Computed values

Formula, Symmetry, System, Theory, Result, observed
LiB3O5, "P21, no. 4", temperature: 300, DFT-r2SCAN, "phonon thermal conductivity κ_ph in the direction where it is highest, from the Boltzmann equation with r2SCAN at 300 K 6.69 W/(m·K); κ_L (avg., isotopically pure, 300 K, r2SCAN-BTE) 5.19 W/(m·K); 4-phonon to total scattering rate ratio for heat-carrying modes (phonon BTE, r2SCAN, 300 K) 16.0 %; cutoff MFP giving half of the total lattice thermal conductivity at 300 K by the BTE with the r2SCAN meta-GGA 19.7 nm; aa component of the lattice thermal conductivity tensor at 300 K (BTE with r2SCAN force constants) 6.28 W/(m·K); component of the lattice thermal conductivity tensor along b at 300 K (DFT-r2SCAN, BTE) 5.31 W/(m·K)", "LiB3O5 (Pna21): thermal conductivity 3.5 W/(m K) (single crystal, direction-dependent)"
SmScO3, "Pnma, no. 62", -, DFT-r2SCAN, "phonon thermal conductivity κ_ph in the direction where it is highest, from the Boltzmann equation with r2SCAN at 300 K 4.94 W/(m·K)", -
Ca2MgN2, "P21/c, no. 14", -, DFT-r2SCAN, "phonon thermal conductivity κ_ph in the direction where it is highest, from the Boltzmann equation with r2SCAN at 300 K 8.59 W/(m·K)", -
ZnBeTe2, "P-4m2, no. 115", -, r2SCAN+rVV10, "phonon thermal conductivity κ_ph in the direction where it is highest, from the Boltzmann equation with r2SCAN at 300 K 22.65 W/(m·K)", -
Ge2Te3, R-3, -, r2SCAN+rVV10, "phonon thermal conductivity κ_ph in the direction where it is highest, from the Boltzmann equation with r2SCAN at 300 K 0.93 W/(m·K)", -
LaSbSiO6, P6322, -, DFT-r2SCAN, "phonon thermal conductivity κ_ph in the direction where it is highest, from the Boltzmann equation with r2SCAN at 300 K 11.71 W/(m·K)", -
Al2S3, "Cc, no. 9", -, DFT-r2SCAN, "phonon thermal conductivity κ_ph in the direction where it is highest, from the Boltzmann equation with r2SCAN at 300 K 13.13 W/(m·K)", -
In2GaAl2O6N, "P63mc, no. 186", temperature: 300, DFT-r2SCAN, "phonon thermal conductivity κ_ph in the direction where it is highest, from the Boltzmann equation with r2SCAN at 300 K 30.80 W/(m·K); κ_L (avg., isotopically pure, 300 K, r2SCAN-BTE) 26.88 W/(m·K); 4-phonon to total scattering rate ratio for heat-carrying modes (phonon BTE, r2SCAN, 300 K) 2.9 %; cutoff MFP giving half of the total lattice thermal conductivity at 300 K by the BTE with the r2SCAN meta-GGA 98.0 nm; aa component of the lattice thermal conductivity tensor at 300 K (BTE with r2SCAN force constants) 30.80 W/(m·K); component of the lattice thermal conductivity tensor along b at 300 K (DFT-r2SCAN, BTE) 30.80 W/(m·K)", -
Ga2Te5, "P21/c, no. 14", -, r2SCAN+rVV10, "phonon thermal conductivity κ_ph in the direction where it is highest, from the Boltzmann equation with r2SCAN at 300 K 2.94 W/(m·K)", -
GaAl3O6, R3, "temperature: 300, grain: 20", DFT-r2SCAN, "phonon thermal conductivity κ_ph in the direction where it is highest, from the Boltzmann equation with r2SCAN at 300 K 19.60 W/(m·K); κ_L (avg., isotopically pure, 300 K, r2SCAN-BTE) 18.73 W/(m·K); 4-phonon to total scattering rate ratio for heat-carrying modes (phonon BTE, r2SCAN, 300 K) 2.7 %; cutoff MFP giving half of the total lattice thermal conductivity at 300 K by the BTE with the r2SCAN meta-GGA 80.1 nm; aa component of the lattice thermal conductivity tensor at 300 K (BTE with r2SCAN force constants) 18.11 W/(m·K); component of the lattice thermal conductivity tensor along b at 300 K (DFT-r2SCAN, BTE) 18.11 W/(m·K)", -
AlSbTe, "Pnma, no. 62", temperature: 300, DFT-r2SCAN, "phonon thermal conductivity κ_ph in the direction where it is highest, from the Boltzmann equation with r2SCAN at 300 K 11.62 W/(m·K); κ_L (avg., isotopically pure, 300 K, r2SCAN-BTE) 6.41 W/(m·K); 4-phonon to total scattering rate ratio for heat-carrying modes (phonon BTE, r2SCAN, 300 K) 9.0 %; cutoff MFP giving half of the total lattice thermal conductivity at 300 K by the BTE with the r2SCAN meta-GGA 45.3 nm; aa component of the lattice thermal conductivity tensor at 300 K (BTE with r2SCAN force constants) 4.25 W/(m·K); component of the lattice thermal conductivity tensor along b at 300 K (DFT-r2SCAN, BTE) 11.62 W/(m·K)", -
MgSe2, Pnnm, temperature: 300, DFT-r2SCAN, "phonon thermal conductivity κ_ph in the direction where it is highest, from the Boltzmann equation with r2SCAN at 300 K 8.88 W/(m·K); κ_L (avg., isotopically pure, 300 K, r2SCAN-BTE) 7.14 W/(m·K); 4-phonon to total scattering rate ratio for heat-carrying modes (phonon BTE, r2SCAN, 300 K) 11.3 %; cutoff MFP giving half of the total lattice thermal conductivity at 300 K by the BTE with the r2SCAN meta-GGA 27.9 nm; aa component of the lattice thermal conductivity tensor at 300 K (BTE with r2SCAN force constants) 6.32 W/(m·K); component of the lattice thermal conductivity tensor along b at 300 K (DFT-r2SCAN, BTE) 5.26 W/(m·K)", -